r2SCAN+rVV10 shifted to the HSE06 gap gives orthorhombic ThTeS in Pnma, orthorhombic a refractive index at 589 nm for light polarized along a of 3.81, a real part of the refractive index for E ∥ b at 589 nm of 3.89 and a nc(589 nm) of 3.68. r2SCAN shifted to the HSE06 gap gives tetragonal Ba₂AuScO₄ in P4/mmm, tetragonal a refractive index at 589 nm (E ⊥ c) of 2.13 and a nc(589 nm) of 2.25. r2SCAN+rVV10 shifted to the HSE06 gap gives orthorhombic thallium(I) difluorophosphate in Cmcm, orthorhombic a refractive index at 589 nm for light polarized along a of 1.75, a real part of the refractive index for E ∥ b at 589 nm of 1.67 and a nc(589 nm) of 1.70. r2SCAN shifted to the HSE06 gap with spin–orbit coupling predicts that monoclinic Ba₄BiAsBr₂ in P2/m, monoclinic has a real part of the refractive index for E ∥ b at 589 nm of 2.61, a nc(589 nm) of 2.73 and a n(589 nm) for E ⊥ bc of 2.84. r2SCAN shifted to the HSE06 gap gives henmilite Ca2Cu[B(OH)4]2(OH)4 in P-1 an index of refraction at 589 nm along a principal axis tilted 7° from b of 1.56, a principal index of refraction at λ = 589 nm with vibration direction 35° from c of 1.59 and a refractive index at 589 nm for light polarized at 38° to a of 1.60. r2SCAN+rVV10 shifted to the HSE06 gap gives monoclinic C₆H₈ClNO in P2₁/c, monoclinic a refractive index at 589 nm for light polarized at 6° to a of 1.61, a RI at 589 nm (close to the ab-plane normal) of 1.84 and a real part of the refractive index for E ∥ b at 589 nm of 1.86. r2SCAN+U shifted to the HSE06 gap predicts that monoclinic RbCo(SO₄)₂ in C2/m, monoclinic has a principal index of refraction at λ = 589 nm with vibration direction 29° from c of 1.87, a refractive index at 589 nm for light polarized at 24° to a of 1.96 and an index of refraction at 589 nm along a principal axis tilted 12° from b of 2.02. r2SCAN+U shifted to the HSE06 gap gives orthorhombic MnIn₂TeO₈ in Cmmm, orthorhombic a refractive index at 589 nm for light polarized along a of 2.30, a real part of the refractive index for E ∥ b at 589 nm of 2.10 and a nc(589 nm) of 2.42. r2SCAN+U+rVV10 shifted to the HSE06 gap predicts that monoclinic WICl₃ in C2/c, monoclinic has a real part of the refractive index for E ∥ b at 589 nm of 2.10, a refractive index at 589 nm for light polarized at 42° to a of 2.22 and a principal index of refraction at λ = 589 nm with vibration direction 39° from c of 2.52. r2SCAN+rVV10 shifted to the HSE06 gap predicts that tetragonal Rb₂SnBr₂F₄ in I4/mmm, tetragonal has a refractive index at 589 nm (E ⊥ c) of 1.60 and a nc(589 nm) of 1.73. r2SCAN+rVV10 shifted to the HSE06 gap gives K4US5 in I4 a refractive index at 589 nm (E ⊥ c) of 2.36 and a nc(589 nm) of 2.28. r2SCAN shifted to the HSE06 gap gives LiNbO3-type MgTiO3 in R3c a refractive index at 589 nm (E ⊥ c) of 2.19 and a nc(589 nm) of 2.05. Experimentally, MgTiO3 (geikielite, R-3) has a refractive index of 2.31 (single crystal, in the basal plane, natural mineral) and a refractive index of 1.95 (single crystal, along c, natural mineral).